PBE0-D3(BJ)//ωB97X-D3(BJ) predicts that the gas-phase DI channel e⁻ + PtF4 → 2e⁻ + PtF3⁺ + F (remark: not checked against measurements; a ground state's spin is unsure) has a thermodynamic threshold energy at 0 K of 14.57 eV.

r2SCAN+rVV10//rev-vdW-DF2 predicts that the H-transfer step from adsorbed RuH2 to the Ru(0001) surface, RuH2* → RuH* + H* (remark: this method puts whole depositions too far uphill) has an energy change of the surface reaction, each species adsorbed on its own of -0.15 eV.

HSE06 predicts that nitrogen incorporated in place of oxygen in an amorphous oxide of In, Ga and Zn in the atomic ratio 2:1:3 (at an O site originally bonded to Ga at 1.78 Å, Zn at 1.88 Å, Zn at 1.97 Å) (remark: a learned potential made the glass; not checked against measurements, and a related check on crystals missed; a single hole may be bound too weakly; one site in one model) has a donor level (1+/0) below Ec of 0.49 eV, an acceptor level (0/1-) below Ec of 0.18 eV, a donor level (1+/0) above Ev of 1.75 eV and an acceptor level (0/1-) above Ev of 2.06 eV.

HSE06 gives a Cd(Ga) center in CuAu-I GaAlAs2 (an ordered alloy, with the pure elements as reservoirs) (remark: not checked against measurements) an energy of defect formation with the Fermi level at the gap centre of 0.89 eV, an equilibrium charge state for a mid-gap Fermi level of -1 e, a charge-state 0 formation energy (EF at the VB maximum) of 1.53 eV and a charge-state -1 formation energy (EF at the VB maximum) of 1.81 eV.